DFT results

With r2SCAN+D4, we obtain for trigonal GeS2 (P-3c1, No. 165) a net magnetization of 0.00 μB per atom.